{"compound": "Mo2C", "space_group": "Pbcn", "system": "Ca on Mo's site", "method": "DFT-r2SCAN", "remark": "not checked against measurements", "solution energy of Ca relative to bulk Ca and bulk Mo [eV]": 1.63}
{"compound": "Ti₂AlN", "space_group": "No. 194", "system": "Pt substituting for N", "method": "optB86b-vdW on r²SCAN geometries", "remark": "not checked against measurements", "solution energy of Pt relative to bulk Pt and N₂ [eV]": 7.55}
{"compound": "Ta₄N₅", "space_group": "No. 87", "system": "Cd interstitial defect", "method": "DFT-r2SCAN", "remark": "not checked against measurements", "E_sol(Cd) vs. bulk Cd [eV]": 4.37}
{"compound": "added B atom in a-Hf₄₁Si₁₁N₄₈", "system": "starting positions at the largest voids, after relaxation, mean over sites", "method": "PBEsol on r²SCAN geometries", "remark": "not checked against measurements; a learned potential made the glass", "E_sol vs. bulk B [eV]": 0.51}
{"compound": "LaAlO₃ with an amorphous structure", "system": "one Ne atom, at the minimum-energy site of one simulation cell, centre 2.43 Å from the closest atom of the guest-free glass, closest contact Ne···O = 2.57 Å", "method": "rev-vdW-DF2 on r²SCAN+rVV10 geometries", "remark": "not checked against measurements; a learned potential made the glass", "ΔE_sol (free gas → dissolved state, negative if exothermic) [eV]": 0.55}
{"compound": "added Sb atom in a-TiB₂", "system": "starting positions at the largest voids, after relaxation, mean over sites", "method": "DFT-r2SCAN", "remark": "not checked against measurements; a learned potential made the glass; an estimate, as the glass settled further at some sites; the glass settled further at some sites", "E_sol vs. bulk Sb [eV]": 1.86}
{"compound": "an extra Ir atom in organosilicate glass (SiCOH) with one methyl group to each Si", "system": "charge +1, Fermi level at mid-gap, mean over cells' lowest sites", "method": "PBEsol on r²SCAN geometries", "remark": "not checked against measurements; the glass is a bond-switching model", "E_sol vs. bulk Ir [eV]": 4.63, "solution energy relative to a free iridium atom [eV]": -3.74}
{"compound": "added Ir atom in a-Ta₃N₅", "system": "charge state +1, EF at midgap, averaged over the lowest-energy site of each cell", "method": "PBEsol on r²SCAN geometries", "remark": "not checked against measurements; a learned potential made the glass", "E_sol vs. bulk Ir [eV]": 0.01, "solution energy relative to a free iridium atom [eV]": -8.37}
{"compound": "Na₂Si₂O₅ with an amorphous structure", "system": "one He atom, at the minimum-energy site of one simulation cell, centre 2.71 Å from the closest atom of the guest-free glass, closest contact He···Na = 2.72 Å", "method": "PBE0-D3(BJ) on r²SCAN+rVV10 geometries", "remark": "not checked against measurements; a learned potential made the glass", "ΔE_sol (free gas → dissolved state, negative if exothermic) [eV]": -0.04}
{"compound": "TiSi₂ (titanium disilicide)", "space_group": "No. 70", "system": "Cd substituting for Ti, element-rich limits at μi = μi(pure element) or where a vacancy formation energy reaches zero, other compounds neglected", "method": "optB86b-vdW on r²SCAN geometries", "remark": "not checked against measurements", "Cd impurity formation energy in the Ti-rich limit, referenced to bulk Cd [eV]": 3.99, "Cd impurity formation energy in the Si-rich limit, referenced to bulk Cd [eV]": 2.33}
{"compound": "MoP (molybdenum phosphide)", "space_group": "No. 187", "system": "W substituting for Mo", "method": "optB86b-vdW on r²SCAN geometries", "remark": "not checked against measurements", "solution energy of W relative to bulk W and bulk Mo [eV]": 0.50}
{"compound": "amorphous SnO2", "system": "one He atom, at one cell's lowest site, centred 1.9 Å from the nearest atom of the undisturbed glass, closest contact He to O 2.27 Å", "method": "rev-vdW-DF2 on r²SCAN+rVV10 geometries", "remark": "not checked against measurements; a learned potential made the glass", "ΔE_sol (free gas → dissolved state, negative if exothermic) [eV]": 0.49}
{"compound": "Ni₂Al₃", "space_group": "No. 164", "system": "Fe substituting for Al, energetically preferred site among the inequivalent ones", "method": "DFT-r2SCAN", "remark": "not checked against measurements", "solution energy of Fe relative to bulk Fe and bulk Al [eV]": 1.66}
{"compound": "CoSi (cobalt monosilicide)", "space_group": "No. 198", "system": "B interstitial defect, most stable position, B coordination: 3 Si + 4 Co, B precursor: B₂H₆, by-product: H₂", "method": "RPBE on rescaled r²SCAN geometries", "remark": "not checked against measurements", "energy of solution ΔE_sol (ZPE not included) [eV]": 2.78, "dissolution energy with r2SCAN zero-point correction [eV]": 2.48}
{"compound": "VN (vanadium nitride)", "space_group": "No. 187", "system": "Ir substituting for N, element-rich limits at μi = μi(pure element) or where a vacancy formation energy reaches zero, other compounds neglected", "method": "RPBE on r²SCAN geometries", "remark": "not checked against measurements; may not be converged with the cell's size", "Ir impurity formation energy in the V-rich limit, referenced to bulk Ir [eV]": 6.94, "Ir impurity formation energy in the N-rich limit, referenced to bulk Ir [eV]": 8.88}
{"compound": "TaC (tantalum carbide)", "space_group": "No. 225", "system": "bound S–vacancy pair, with the vacancy on the Ta site,, S at Ta vacancy, 5 Ta and 6 C neighbours, host C displaced off lattice sites, vacancy formation included, S₂ gas and elemental Ta references", "method": "PBEsol on rescaled r²SCAN geometries", "remark": "not checked against measurements", "energy of solution ΔE_sol (ZPE not included) [eV]": 5.30, "dissolution energy with r2SCAN zero-point correction [eV]": 5.35}